Simulation summary

* Hf2MoAl3 in R-3m: r2SCAN cell volume per atom 17.4 Å3/atom
* V16NSe15 in Cm: r2SCAN E_form -1.00 eV per atom
* Pt8Ge in I4/mmm: r2SCAN cell volume per atom 15.2 Å3/atom
* AlGeTe3(0001) in P-31m: r²SCAN+rVV10 ionization energy 5.56 eV